Simulation summary

Cu4NbTi (Amm2, No. 38), (110)-oriented surface, 7.7 Å film; r²SCAN (remark: doubtful: it includes the strain energy of another functional's geometry); surface energy per unit area 2.08 J/m2
AlTi (C2/m, No. 12), (001)-oriented surface, 4.3 Å film; LDA (remark: doubtful: it includes the strain energy of another functional's geometry); surface energy per unit area 2.33 J/m2
GaIn4P4As (Cm, No. 8), (010)-oriented surface, 4.1 Å film; SCAN (remark: doubtful: it includes the strain energy of another functional's geometry); surface energy per unit area 0.57 J/m2
Ga2InPSb2 (Imm2, No. 44), (010)-oriented surface, 4.3 Å film; PET-OMat-S (machine-learned potential); surface energy per unit area 0.38 J/m2
Al2GaP3 (Imm2, No. 44), (010)-oriented surface, 5.8 Å film; WC (remark: doubtful: it includes the strain energy of another functional's geometry); surface energy per unit area 1.07 J/m2
SrKCO3F (P-6m2, No. 187), (11-20)-oriented surface, 10.5 Å film; r²SCAN+D3(BJ)-ATM; surface energy per unit area 0.58 J/m2
VBiN2F2 (Cmmm, No. 65), (010)-oriented surface, 3.8 Å film; MACE-MPA-0 (machine-learned potential); surface energy per unit area 0.35 J/m2
Sn2CuAu (P-3m1, No. 164), (11-20)-oriented surface, 6.5 Å film; MACE-MPA-0 (machine-learned potential); surface energy per unit area 0.61 J/m2
ThGe2 (Cmcm, No. 63), (001)-oriented surface, 9.9 Å film; PBEsol; surface energy per unit area 1.17 J/m2
Fe2PtPd (Pmmm), (110) surface, 8.8 Å film; PBE; surface energy per unit area 1.71 J/m2
body-centered tetragonal In, (100)-oriented surface, 13.4 Å film; PBEsol; surface energy per unit area 0.51 J/m2; vs experiment: In (I4/mmm): mean surface energy = 0.63 J/m² (generally measured just below the melting point)
body-centered cubic Mo, (001)-oriented surface, 9.5 Å film; spline MEAM (force field); surface energy per unit area 2.88 J/m2; vs experiment: Mo (bcc, Im-3m): mean surface energy = 2.2 J/m²
Cu2InAlO4 (C2/m), (010) surface, 4.6 Å film; PBE; surface energy per unit area 0.91 J/m2
Al2PAs (P3m1), (11-20) surface, 7.9 Å film; PBE; surface energy per unit area 0.69 J/m2
AlTa (R-3m, No. 166), (11-20)-oriented surface, 8.8 Å film; PET-OMat-S (machine-learned potential); surface energy per unit area 1.78 J/m2
Ga3AsSb2 (I-4m2, No. 119), (100)-oriented surface, 4.2 Å film; LDA; surface energy per unit area 0.58 J/m2
Ti2SiGe (Pmn21, No. 31), (100)-oriented surface, 9.2 Å film; LDA (remark: doubtful: it includes the strain energy of another functional's geometry); surface energy per unit area 2.03 J/m2
alpha-quartz GeO2 (P3221, No. 154), (0001)-oriented surface, 9.5 Å film; MACE-MPA-0+D3(BJ) (machine-learned potential); surface energy per unit area 0.82 J/m2
PbCdSeTe (P3m1, No. 156), (11-20)-oriented surface, 4.6 Å film; PBEsol; surface energy per unit area 0.18 J/m2
L10 PdPt (P4/mmm, No. 123), (101)-oriented surface, 13.5 Å film; PET-OMat-S (machine-learned potential); surface energy per unit area 1.44 J/m2
Pd4GeSi (C2/m), (100) surface, 9.9 Å film; PBEsol; surface energy per unit area 1.14 J/m2
RuNiSi2 (Pmn21), (010) surface, 5.5 Å film; MACE-MPA-0 (machine-learned potential); surface energy per unit area 2.36 J/m2
TiHfO4 (P21, No. 4), (001)-oriented surface, 10.1 Å film; MS2 (remark: doubtful: it includes the strain energy of another functional's geometry); surface energy per unit area 2.56 J/m2
MoC (P63/mmc, No. 194), (10-10)-oriented surface, 10.0 Å film; PBEsol; surface energy per unit area 2.50 J/m2